Mg diffusion along the Σ5 (001) twist grain boundary in fcc Al was studied in PBEsol (remark: the same calculation in r2SCAN missed its lab check), where its E_a along [310], with any defect formation energy included equals 0.91 eV, its E_a along [-130], with any defect formation energy included equals 0.96 eV, its minimum activation energy over directions, referenced to bulk diffusion equals -0.41 eV and its difference between grain-boundary and bulk activation energies plus segregation energy (lowest-barrier direction) equals -0.62 eV.
Within r2SCAN, an O atom (bonded to 3 Ga; 2.74 Å from the defect) at an O vacancy holding one H (charge -1; as H on metal; the missing O was bonded to 2 In and 2 Ga; nearest metals In at 1.8 Å, Ga at 2.0 Å, In at 2.1 Å, Ga at 2.5 Å and Ga at 3.7 Å) in amorphous indium gallium oxide with an atomic In:Ga ratio of 1:2 (remark: not checked against measurements; a learned potential made the glass; metals trap two of the electrons, and in HSE06 such forms are almost never as stable as charge +1; without the cell's charged background, about 0.2 eV higher per unit of positive charge; with the core hole its sign may differ) is found to have a ΔE_B(O 1s, initial state) with respect to the pristine-film O average of 0.20 eV and an initial-state contribution to the O 1s binding energy shift, referenced to the same atom with no defect present of -0.12 eV.
an O vacancy near the interface of orthorhombic HfO2(100) on amorphous SiO2 (0.3 Å into the orthorhombic HfO2 from interface 1) was studied in r2SCAN (remark: one site in one model; the same calculation in HSE06 missed its lab check), where its Fermi energy, from the orthorhombic HfO2 VBM, at which charge states 0 and -1 are equally stable equals 4.18 eV and its Fermi energy, from the orthorhombic HfO2 VBM, at which charge states -1 and -2 are equally stable equals 4.34 eV.
the reaction CO* → C* + O* on Si-terminated TaSi2(10-12) precovered with 5.9 O per nm² (1.53 nm² cell) was studied in harmonic transition-state theory on optB88-vdW//rev-vdW-DF2 (remark: the same calculation in rev-vdW-DF2 missed its lab check on clean surfaces' barriers; the barrier may be too high, as the path starts above the reactants' lowest state; the surface itself rearranges; any barrier to entering the layer is left out), where its log10 of the reactive sticking probability at 300 °C, assuming no blocking by the layer equals -3.5.
gaseous SiMe2(NEtMe) (name: (ethylmethylamido)dimethylsilicon) was studied in G0W0@ωB97X-D3(BJ)//ωB97X-D3(BJ) (remark: not checked against measurements), where its binding energy of occupied level 7, counted from the highest, with levels of like energy grouped equals 12.5 eV, its binding energy of occupied level 8, counted from the highest, with levels of like energy grouped equals 13.2 eV, its binding energy of occupied level 9, counted from the highest, with levels of like energy grouped equals 13.5 eV, its binding energy of occupied level 10, counted from the highest, with levels of like energy grouped equals 13.8 eV, its binding energy of occupied level 11, counted from the highest, with levels of like energy grouped equals 14.1 eV and its binding energy of occupied level 12, counted from the highest, with levels of like energy grouped equals 14.3 eV.
Ag on Zn's site next to a vacancy of O in wurtzite ZnO (P63mc) (net spin 0 μB at charge +1 and 1 μB at charge 0) was studied in DD-r2SCAN (remark: one charge is never the lowest (negative U); such barriers missed their lab check, and real ones can be far lower), where its height of the crossing point above the initial-state minimum in the configuration coordinate diagram, hole capture at q = 0 equals 0.51 eV.
Within r2SCAN, a substitutional C impurity at the O site paired with a substitutional C impurity at the O site in hafnium oxide (Pca2_1) (charge +1, at a 4-fold site of O, C1 symmetry, local vibrational mode: the only one, mainly a stretch of C-C) is found to have a fraction of the mode's kinetic energy on one of the two C atoms of the defect of 0.50 and a fraction of the mode's kinetic energy on the other of the two defect C atoms of 0.50.
An In atom (bonded to 5 O and 1 H; to 6 O without the defect; 2.20 Å from the defect) at an O vacancy holding one H (charge +1; as H on metal; the missing O was bonded to 4 In; nearest metals In at 2.0 Å, In at 2.1 Å, In at 2.2 Å, In at 2.9 Å and In at 3.5 Å) in In2O3 with an amorphous structure was studied in r2SCAN (remark: such values missed their lab check, which had only other elements; a learned potential made the glass), where its nuclear quadrupole interaction constant C_Q(¹¹⁵In) equals -216 MHz and its asymmetry parameter of the nuclear quadrupole interaction equals 0.53.